Computed values

With HSE06, we obtain for Bi₂SiO₅ (bismuth metasilicate) (#36) a theoretical minimum direct band gap of 4.04 eV and a theoretical band-gap energy (incl. SOC) of 3.66 eV.

With a hydrogen-like model (on r2SCAN+rVV10's band mass), we obtain for interstitial F in CdIn4As4S (R3m) (remark: a hydrogen-like estimate) an acceptor charge transition level referenced to the VBM of 0.04 eV and an energy separation between the deepest defect level and the nearest band edge of 0.04 eV.

Calculations on Gd₈BiAl₇O₂₄ (#2) with r2SCAN (remark: the magnetic order is undecided) yield a net spin moment of 0.00 μ_B/atom.

Calculations on the CaRhBi(010) surface (#62) with r2SCAN+rVV10 yield a work function φ of 3.69 eV.

With r2SCAN, we obtain for the LaZn₁₁(112) surface (#141) a work function φ of 4.42 eV.

Calculations on the β-gallium oxide hydroxide(100) surface with band alignment in G0W0 (on r2SCAN's bands) yield an ionization energy (G0W0) of 8.93 eV and an E_vac − E_CBM (G_0W_0) of 2.81 eV.

With r2SCAN, we obtain for the Sc₆As₂S(203) surface (#12) a surface energy per unit area of 1.05 J m⁻².

With r2SCAN, we obtain for V₂ReOs (#225) an E_f of -0.40 eV atom⁻¹.

Calculations on FeRhAl₂ (#123) with r2SCAN yield a net spin moment of 0.00 μ_B/atom.

With r2SCAN+rVV10, we obtain for monoclinic tin difluoride a volumetric mass density of 5.20 g cm⁻³, an E_compound − E_competing phases of 6 meV/atom and a cohesive energy E_c of 4.15 eV atom⁻¹. When SnF2 (C2/c) is measured, the density is 4.85 g/cm³ (monoclinic) and the cohesive energy is 3.81 eV per atom (heats of formation).

Calculations on SrTeO₄ (strontium tellurate) (#60) with PBE0 yield a theoretical band gap of 5.19 eV.

Calculations on Sr₅Cr₅O₁₄ (#166) with HSE06 yield a theoretical band gap of 0.00 eV.

Calculations on BaCu₂GeS₄ (#152) with r2SCAN+rVV10 yield a modulus of rigidity of 34 GPa and a tensile modulus of 88 GPa.

With r2SCAN, we obtain for the (011) surface of B4PF9 (Pnma) a surface energy per unit area of 0.05 J m⁻².

With r2SCAN+rVV10, we obtain for InSbSe (#12) (elements: metals) a ΔE for the lowest-energy site swap of two unlike atoms of 1.49 eV.

With the study of adsorption in HSE06+D4 (starting from r2SCAN's structures), we obtain for the (001) surface of BaAl2Si2 (Pnma) (remark: at this coverage) an adsorption energy ΔE_H calculated with HSE06+D4 of -0.65 eV, a ΔE_ads(CO) at the HSE06-D4 level of -0.60 eV and a HSE06-D4 adsorption energy of H relative to that of CO of -0.05 eV.

Calculations on GaAlSb₂ (#160) with r2SCAN+rVV10 yield an atomic volume of 28.8 Å³ per atom.

Calculations on Mg2Zn3 (Cmce) with r2SCAN yield a net spin moment of 0.00 μ_B/atom.

With HSE06, we obtain for LaGaSe₂ (#6) a theoretical minimum direct band gap of 1.74 eV and a theoretical band-gap energy (incl. SOC) of 0.96 eV.

Calculations on interstitial Zn in La3Al5O12 (Ia-3d) with the study of a defect (r2SCAN, against HSE06's band edges, with one trapped carrier's self-interaction removed) yield a defect formation energy E_f (E_F at midgap, most favorable chemical potentials) of 1.74 eV and an interstitial E_f at E_F = E_g/2 (elemental chemical potential) of 1.74 eV.

Calculations on the (100) surface of Ni2GaO4 (Fd-3m) with r2SCAN (remark: on the NiO2 side of (100), N next to Ni, H to O) yield a r2SCAN NH₃* dissociation barrier of 0.57 eV, an adsorption energy ΔE_ads of NH₃ dissociated into neighboring fragments, calculated with r2SCAN of -0.27 eV and a transition-state (TS) energy for NH₃ splitting at the r2SCAN level of -0.231 eV.

Calculations on MgSn2O5 (Cmcm) with r2SCAN yield a hole polaron level depth (ε_pol − E_VBM) of 2.09 eV and a self-trapping energy for holes of 0.787 eV.

Calculations on BaAg₂SnS₄ (#23) with derived from a search for surface states (r2SCAN+rVV10) (remark: may differ on a face or cut of like energy) yield a surface-to-bulk band gap ratio (semilocal DFT) of 100 %.

Calculations on Cd₄ZnS₅ (#160) with HSE06 yield an E_f of -0.79 eV atom⁻¹.